{"formula": "Pd(111) with 1.0 Cl per nm² on its terrace", "case": "etch step *Pd + *Cl → PdCl(g) (the Pd is an adatom, and takes Cl from the terrace), 1.05 nm² cell", "xc": "rev-vdW-DF2//r2SCAN+rVV10", "remark": "not checked against measurements; its electronic state is in doubt; the open-shell product is less sure", "ΔE_rxn (to separated products) [eV]": 3.07, "ΔE_des of the gaseous product [eV]": 3.05, "desorption energy of the gas-phase product from its most stable adsorbed configuration found [eV]": 3.19}
{"formula": "m-HfO2", "case": "selenium dopant on an oxygen site (Se_O), -1 charge state, spin-1/2, at the O site with 3 Hf neighbors at an average distance of 2.08 Å, near-C1 symmetry", "xc": "DD-PBE0 on HSE06 geometries", "spin population summed over all Hf atoms [electrons]": 0.67, "spin population summed over all O atoms [electrons]": 0.32, "spin population summed over all Se atoms [electrons]": 0.01}